Simulation summary

- Co₂PdPtNi₈ (No. 12): HSE06 (remark: doubtful: the cells may be in different spin or electronic states, so their differences needn't come from the stated change) density of states within about 0.4 eV of the Fermi energy 0.264 states/eV per atom, spin polarisation of the electronic states near the Fermi level -24.41 %, largest atomic spin magnetic moment 2.309 μB, mixing enthalpy with respect to Cmmm CoPdNi₄ and Cmmm CoPtNi₄ -28.77 meV per atom
- NiS (Fm-3m): PBEsol density of states within about 0.4 eV of the Fermi energy 0.691 states/eV per atom, highest Γ-point phonon frequency of the simulation cell 300.2 1/cm
- Pd4Au (Fmmm): LDA density of states within about 0.4 eV of the Fermi energy 1.480 states/eV per atom
- Nb₂Mo₂SSe₇ (No. 156): rVV10 density of states within about 0.4 eV of the Fermi energy 0.425 states/eV per atom, G_VRH 25.35 GPa, VRH Young's modulus 64.84 GPa, c11 148.7 GPa, c12 46.83 GPa, c13 12.44 GPa
- Al5InAs6 (P-31m), -1% uniaxial strain along [1-100]: HSE03 density of states within about 0.4 eV of the Fermi energy 0.261 states/eV per atom, strain energy 0.531 meV per atom, uniaxial stress (tension positive) -0.933 GPa
- Ir₄Mg₃In₅ (No. 215): r2SCAN+rVV10 density of states within about 0.4 eV of the Fermi energy 0.377 states/eV per atom
- ReMo₂S₄SeTe (No. 8): r2SCAN+D3(BJ) density of states within about 0.4 eV of the Fermi energy 0.542 states/eV per atom, mixing enthalpy with respect to Cm Mo₃S₄SeTe and Cm Re₃S₄SeTe 27.59 meV per atom
- rock-salt scandium monophosphide (No. 225): r2SCAN+rVV10 density of states within about 0.4 eV of the Fermi energy 0.107 states/eV per atom
- La₄AsPBr₄ (No. 12): BEEF-vdW density of states within about 0.4 eV of the Fermi energy 0.424 states/eV per atom, mixing enthalpy with respect to P3̄m1 La₂PBr₂ and P3̄m1 La₂AsBr₂ 1.157 meV per atom
- Ti₇MnGe₄ (No. 12), +1.6% biaxial strain in the (001) plane: LDA density of states within about 0.4 eV of the Fermi energy 0.752 states/eV per atom
- Ga₇NP₃Bi₃ (No. 160): LDA density of states within about 0.4 eV of the Fermi energy 0.197 states/eV per atom
- MgIrNiGa (No. 119): r2SCAN density of states within about 0.4 eV of the Fermi energy 0.377 states/eV per atom
- SnPb₃ (No. 160): SCAN+rVV10 density of states within about 0.4 eV of the Fermi energy 0.229 states/eV per atom
- CdAlSbO (Cm): vdW-DF3-opt1 density of states within about 0.4 eV of the Fermi energy 0.170 states/eV per atom
- BaSr₂FeO₅ (No. 71): WC density of states within about 0.4 eV of the Fermi energy 0.338 states/eV per atom, spin polarisation of the electronic states near the Fermi level -77.83 %
- Mg₄ScAg₃ (No. 229): HSE06 density of states within about 0.4 eV of the Fermi energy 0.384 states/eV per atom
- Fe₂Al (No. 164): r2SCAN+SOC density of states within about 0.4 eV of the Fermi energy 0.386 states/eV per atom, largest atomic spin magnetic moment 2.510 μB, largest single-atom μ_orb (magnitude) 0.043 μB
- Hf₁₀PbSi (No. 12), on the lattice of Ti10PbSi: HSE06 density of states within about 0.4 eV of the Fermi energy 0.611 states/eV per atom
- V3Ti (Cmmm): HSE06 density of states within about 0.4 eV of the Fermi energy 1.131 states/eV per atom
- Mg6Cu2AuBi3 (Immm): BEEF-vdW (remark: doubtful) density of states within about 0.4 eV of the Fermi energy 0.392 states/eV per atom
- Lu₂SiGeS₂ (No. 115): HSE06 density of states within about 0.4 eV of the Fermi energy 0.200 states/eV per atom, highest Γ-point phonon frequency of the simulation cell 322.4 1/cm
- MgCu₂Ga (No. 12): optPBE-vdW density of states within about 0.4 eV of the Fermi energy 0.288 states/eV per atom
- TiNb₂Si₂ (No. 127): PBEsol density of states within about 0.4 eV of the Fermi energy 0.392 states/eV per atom, G_VRH 131.9 GPa, VRH Young's modulus 322.4 GPa, c11 365.4 GPa, c12 102.1 GPa, c13 120.7 GPa
- Sc₄Co (No. 2): HSE06 density of states within about 0.4 eV of the Fermi energy 0.783 states/eV per atom